{"formula": "TiAl3-type TaPd3", "case": "Mg_Pd defect (site 1 of 2), 1 in 27", "xc": "SevenNet-l3i5 (machine-learned potential)", "substitution energy E_sub [eV]": 0.66}
{"formula": "Sr4RhAg2", "sg": "C2/m", "case": "(110) surface, 13.2 Å film", "xc": "SOGGA", "remark": "doubtful: it includes the strain energy of another functional's geometry", "surface energy γ [J/m2]": 0.67}
{"formula": "sodium nickelate(010) surface", "sg": "P21/c", "case": "9.0 Å film", "xc": "r²SCAN+rVV10", "remark": "doubtful: it includes the strain energy of another functional's geometry", "surface energy γ [J/m2]": 1.40}
{"formula": "InAlPSb", "sg": "P3m1", "case": "Al_Sb^{0} defect, 36-atom cell", "xc": "LAK", "mean density of states in a window of roughly ±0.4 eV centred on EF [states/eV per atom]": 0.115}
{"formula": "Ga3AlPSb3", "sg": "P3m1", "xc": "SevenNet-l3i5 (machine-learned potential)", "VRH shear modulus G [GPa]": 21.82, "polycrystalline Young's modulus (Hill) [GPa]": 56.56, "second-order elastic constant C11 [GPa]": 76.33, "second-order elastic constant C12 [GPa]": 33.20, "second-order elastic constant C13 [GPa]": 27.74, "second-order elastic constant C33 [GPa]": 86.43}
{"formula": "AgCoCl3", "case": "neutral Co vacancy in a sheet, 20-atom cell", "xc": "r2SCAN meta-GGA", "remark": "not the ground state", "net μ_spin per cell [μ_B]": 11, "largest on-site spin moment [μ_B]": 2.728}
{"formula": "TlGeI3", "sg": "Pnma", "xc": "DFT (PBEsol)", "atomic volume [Å³ per atom]": 34.8}
{"formula": "Ag3PTe4(100) surface", "sg": "Pmn21", "case": "4.3 Å film", "xc": "r2SCAN meta-GGA", "surface energy γ [J/m2]": 0.38}
{"formula": "Zn3Mo2O9", "sg": "P21/m", "case": "Hg_Zn defect (site 3 of 3), 1 in 6", "xc": "r2SCAN meta-GGA", "computed largest energy gap near the Fermi level [eV]": 2.971, "computed energy gap between occupied and unoccupied states [eV]": 2.971}
{"formula": "Fe2Co7Al3", "sg": "Immm", "xc": "DFT (PBEsol)", "average nearest-neighbor distance around Co (CN = 8) [Å]": 2.432}
{"formula": "CsTiSeS2(100) surface", "sg": "P-1", "case": "16.1 Å film", "xc": "DFT (PBEsol)", "conduction band minimum below the vacuum level [eV]": 4.19}
{"formula": "ZnSnPBi", "sg": "Cc", "xc": "rMS-RPBEl", "enthalpy of formation [eV atom⁻¹]": 0.00}